| Formula | System | Functional | Remark | Bond length d(Mo-H) [Å] | Bond length d(Mo-O) [Å] | Smallest bond length d(Mo–Mo) [Å] | Longest Mo–Mo bond length [Å] | d(Mo–O_ads) [Å] |
|---|---|---|---|---|---|---|---|---|
| Mo(110) with one threefold-site O atom per two top-layer Mo atoms (2×1 periodicity) | surface Mo atom (bonded to H, O and 10 Mo, and to O of the adsorbate; 1.1 Å below the adsorbate-free surface's top heavy atom) beside reacted CF3COOH (split into C2F3O2 (on Mo) and H (on Mo)), coverage 0.89 per nm² | r2SCAN+rVV10 | other products may be lower | 1.85 | 2.07 | 2.64 | 3.24 | 2.34 |